First-principles data

VMoO5F (space group Pm); r²SCAN+rVV10; ρ 4.27 g/cm3; energy relative to competing phases 35 meV per atom; atomization energy per atom 5.61 eV atom⁻¹
La2CrReO8 (space group P-1); DFT-r2SCAN; ρ 6.72 g/cm3; atomization energy per atom 6.15 eV atom⁻¹
Co3GeSi2 (space group P3); DFT-r2SCAN; ρ 7.69 g/cm3; energy relative to competing phases 51 meV per atom; atomization energy per atom 4.87 eV atom⁻¹; total density of states (TDOS) at E_F 0.18 per eV per atom
Pd(BF4)F3 (space group P2/c); DFT-r2SCAN; ρ 3.35 g/cm3; energy relative to competing phases 98 meV per atom; atomization energy per atom 3.82 eV atom⁻¹; total density of states (TDOS) at E_F 0.31 per eV per atom
Ta2OsAl (space group Fm-3m); DFT-r2SCAN; ρ 14.93 g/cm3; energy relative to competing phases 396 meV per atom; atomization energy per atom 6.97 eV atom⁻¹; total density of states (TDOS) at E_F 1.00 per eV per atom
KScSe2 (space group P-3m1); r²SCAN+rVV10; ρ 3.87 g/cm3; atomization energy per atom 4.50 eV atom⁻¹
TlTiF4 (space group C2/c); r²SCAN+rVV10; ρ 6.09 g/cm3; energy relative to competing phases -6 meV per atom; atomization energy per atom 4.95 eV atom⁻¹
PdCrF6 (space group I4/m); r²SCAN+U; ρ 4.05 g/cm3; energy relative to competing phases 93 meV per atom
CsFeSnSe3 (space group Fmmm); r²SCAN+rVV10; ρ 4.95 g/cm3; energy relative to competing phases 49 meV per atom; atomization energy per atom 3.64 eV atom⁻¹
ZrRe2 (space group P6_3/mmc); DFT-r2SCAN; ρ 14.78 g/cm3; atomization energy per atom 7.34 eV atom⁻¹; total density of states (TDOS) at E_F 0.76 per eV per atom
MgHfPt2 (space group Fm-3m); DFT-r2SCAN; ρ 14.48 g/cm3; atomization energy per atom 5.92 eV atom⁻¹; total density of states (TDOS) at E_F 0.44 per eV per atom
Li2CaGe (space group Fm-3m); DFT-r2SCAN; ρ 2.94 g/cm3; atomization energy per atom 2.77 eV atom⁻¹
CdReF6 (space group P4/m); DFT-r2SCAN; ρ 4.95 g/cm3; atomization energy per atom 4.03 eV atom⁻¹
RbCoGe2O6 (space group P-31m); r²SCAN+rVV10; ρ 5.43 g/cm3; energy relative to competing phases 169 meV per atom; atomization energy per atom 4.77 eV atom⁻¹
Cs2PaF7 (space group Cmme); r²SCAN+rVV10; ρ 4.63 g/cm3; energy relative to competing phases 64 meV per atom; atomization energy per atom 5.21 eV atom⁻¹
Ra3AsBr3 (space group Pm-3m); r²SCAN+rVV10; ρ 5.30 g/cm3; energy relative to competing phases 69 meV per atom; atomization energy per atom 3.80 eV atom⁻¹